We ran rev-vdW-DF2//r²SCAN+rVV10 on the reaction HfCl4 → HfCl3* + Cl* at a full inhibitor layer of imidazole (bound by imidazole → C3H3N2* + ½ H2; 6.1 per nm²), less one molecule per cell, on bare tungsten(110) (slab cell with a surface area of 1.48 nm²) (remark: not checked against measurements; the inhibitors move aside, over an unknown barrier) and found that its ΔE$_{rxn}$ (separated reactants → adsorbed products) is -1.22 eV.